W(110) + (2×1)-O(3-fold hollow) at θ = 1/2, reaction [C4H9S]* + Hf(NMe2)4 → NMe2* + [C4H9S]Hf(NMe2)3 (Hf(NMe2)4 = tetrakis(dimethylamido)hafnium) at a full inhibitor layer of butanethiol (bound by BuSH → C4H9S* + ½ H2; 5.3 per nm²), slab cell with a surface area of 1.70 nm²; optB88-vdW//r2SCAN+rVV10 (remark: not checked against measurements; an inhibitor lifts off the surface, over an unknown barrier; from a constrained structure, not a true saddle); E<sub>TS</sub> relative to the separated reactants: 5.00 eV; activation barrier relative to the adsorbed state: 5.83 eV
bare Cu(111), reaction HfCl4 → HfCl3* + Cl* at a full inhibitor layer of pinacolborane (bound by HBpin → BC6H12O2* + ½ H2; 2.7 per nm²), less one molecule per cell,, 1.48 nm² cell; rev-vdW-DF2//r2SCAN+rVV10 (remark: not checked against measurements; an unconfirmed saddle; the inhibitors move aside, over an unknown barrier); E<sub>TS</sub> relative to the separated reactants: -0.86 eV; activation barrier relative to the adsorbed state: 0.23 eV; transition-state energy difference between the inhibited and uninhibited surfaces (inhibited − uninhibited, each at its best site): -0.23 eV
bare TiN(100), reaction [C3H5O]* + Ru(EtCp)2 → EtCp* + [C3H5O]Ru(EtCp)* (Ru(EtCp)2 = bis(ethylcyclopentadienyl)ruthenium) at a full inhibitor layer of acetone (bound by acetone → C3H5O* + ½ H2; 3.4 per nm²), 1.78 nm² cell; optB88-vdW//r2SCAN+rVV10 (remark: not checked against measurements; from a constrained structure, not a true saddle); E<sub>TS</sub> relative to the separated reactants: 3.97 eV; activation barrier relative to the adsorbed state: 4.86 eV
bare Ru(0001), reaction Cu(dmap)2 → C10H23CuN2O2* + H* (by C-H scission; Cu(dmap)2 = bis(1-dimethylamino-2-propoxo)copper), 1.57 nm² cell; r2SCAN+rVV10 (remark: this method missed its lab check on barriers; other bonds change too); E<sub>TS</sub> relative to the separated reactants: -3.79 eV
amorphous HfO<sub>2</sub> with 6.7 OH per 100 Å² of surface, reaction O-H* + HfCpCl3 → O-Hf(C5H5)Cl2* + HCl (HfCpCl3 = trichloro(cyclopentadienyl)hafnium) at a full inhibitor layer of bis(dimethylamino)dimethylsilane (bound by SiMe2(NMe2)2 + H* → SiC4H12N* + C2H7N; 1.7 per nm²), slab cell with a surface area of 1.19 nm²; HSE06-D3(BJ)//r2SCAN+rVV10 (remark: not checked against measurements; from a constrained structure, not a true saddle; one patch of a glass that a learned potential made; the top may be a constrained point on the way into the layer); E<sub>TS</sub> relative to the separated reactants: -0.47 eV; transition-state energy difference between the inhibited and uninhibited surfaces (inhibited − uninhibited, each at its best site): 0.94 eV
amorphous SiO<sub>2</sub> with 4.1 OH per 100 Å² of surface, reaction O-H* + GaMe3 → O-GaMe2* + CH4 (GaMe3 = trimethylgallium) at a full inhibitor layer of (dimethylamino)trimethylsilane (bound by SiMe3(NMe2) + H* → SiC3H9* + C2H7N; 2.8 per nm²), less one molecule per cell,, slab cell with a surface area of 1.45 nm²; rev-vdW-DF2//r2SCAN+rVV10 (remark: not checked against measurements; one patch of a glass that a learned potential made; the slab has a lower form); E<sub>TS</sub> relative to the separated reactants: 0.40 eV; activation barrier relative to the adsorbed state: 0.88 eV; transition-state energy difference between the inhibited and uninhibited surfaces (inhibited − uninhibited, each at its best site): 0.72 eV; final-state energy with products adsorbed, relative to reactants at infinite separation: -1.50 eV; ΔE<sub>rxn</sub> (separated reactants → separated products): -1.31 eV